According to HSE06, a C atom (bonded to 3 Si at 1.80 Å; 0.0 Å from the defect's centre; 0.8 Å into the 4H-SiC from the interface at the C face (000-1) of 4H-SiC) at a C dangling bond (backed by three Si) (charge -1; 0.8 Å into the 4H-SiC from the interface at the C face (000-1) of 4H-SiC) in a stack of SiO2/4H-SiC (polar faces, model 4) (remark: one small model of the interface) has an IAO-derived net atomic charge q(C) in the ground state of -1.20 e.